PBE gives Hf₃SiO₈ (No. 65) a calculated minimum direct band gap of 2.848 eV.

PBE0 gives HgZnS₂ (No. 156) a calculated Eg of 1.54 eV.